With r²SCAN, we obtain for the palladium indium phosphide Pd$_{3}$InP [P1] a plasma frequency ω$_{p}$ of 3.10 eV, an RMS Fermi velocity of 4.99 ×10⁵ m/s, a product of resistivity and mean free path of 27.6 ×10⁻¹⁶ Ω m², a lowest free-carrier plasma energy of 2.67 eV, a maximum plasma energy ħω_p of 3.63 eV and a resistivity scaling figure of merit ρλ for the best axis of 21.0 ×10⁻¹⁶ Ω m². With r²SCAN, we obtain for G-phase Cr$_{6}$Ni$_{16}$Si$_{7}$ a plasma frequency ω$_{p}$ of 2.03 eV, an RMS Fermi velocity of 1.76 ×10⁵ m/s, a product of resistivity and mean free path of 23.8 ×10⁻¹⁶ Ω m² and a charge-current spin polarization P$_{j}$ of -2 %. With r²SCAN, we obtain for Sc2CoAl4Ge2 [I4/mmm] a plasma frequency ω$_{p}$ of 3.01 eV, an RMS Fermi velocity of 5.08 ×10⁵ m/s, a product of resistivity and mean free path of 28.3 ×10⁻¹⁶ Ω m², a lowest free-carrier plasma energy of 1.87 eV, a maximum plasma energy ħω_p of 3.45 eV and a resistivity scaling figure of merit ρλ for the best axis of 21.5 ×10⁻¹⁶ Ω m². Calculations on Pd4Ga3Si [R3] with r²SCAN yield a plasma frequency ω$_{p}$ of 4.65 eV, an RMS Fermi velocity of 8.00 ×10⁵ m/s, a product of resistivity and mean free path of 18.9 ×10⁻¹⁶ Ω m², a lowest free-carrier plasma energy of 4.62 eV, a maximum plasma energy ħω_p of 4.71 eV and a resistivity scaling figure of merit ρλ for the best axis of 18.8 ×10⁻¹⁶ Ω m². Calculations on LaYNi intermetallic [P2$_{1}$/m] with r²SCAN yield a plasma frequency ω$_{p}$ of 2.62 eV, an RMS Fermi velocity of 2.91 ×10⁵ m/s, a product of resistivity and mean free path of 22.6 ×10⁻¹⁶ Ω m², a lowest free-carrier plasma energy of 2.19 eV, a maximum plasma energy ħω_p of 2.99 eV and a resistivity scaling figure of merit ρλ for the best axis of 19.4 ×10⁻¹⁶ Ω m². Calculations on the potassium lead plutonium selenide K$_{3}$PbPu$_{3}$Se$_{8}$ [R$\bar{3}$m] with r²SCAN+rVV10 yield a plasma frequency ω$_{p}$ of 0.34 eV, an RMS Fermi velocity of 0.44 ×10⁵ m/s, a product of resistivity and mean free path of 241 ×10⁻¹⁶ Ω m², a lowest free-carrier plasma energy of 0.03 eV, a maximum plasma energy ħω_p of 0.41 eV and a resistivity scaling figure of merit ρλ for the best axis of 162 ×10⁻¹⁶ Ω m². With r²SCAN, we obtain for Ti2PdP2 [P63/mmc] a plasma frequency ω$_{p}$ of 2.35 eV, an RMS Fermi velocity of 3.26 ×10⁵ m/s, a product of resistivity and mean free path of 31.7 ×10⁻¹⁶ Ω m², a lowest free-carrier plasma energy of 2.34 eV, a maximum plasma energy ħω_p of 2.35 eV and a resistivity scaling figure of merit ρλ for the best axis of 30.5 ×10⁻¹⁶ Ω m². With r²SCAN, we obtain for Pd2AuZn5 [I4/mmm] a plasma frequency ω$_{p}$ of 6.92 eV, an RMS Fermi velocity of 9.63 ×10⁵ m/s, a product of resistivity and mean free path of 10.8 ×10⁻¹⁶ Ω m², a lowest free-carrier plasma energy of 6.44 eV, a maximum plasma energy ħω_p of 7.14 eV and a resistivity scaling figure of merit ρλ for the best axis of 9.96 ×10⁻¹⁶ Ω m².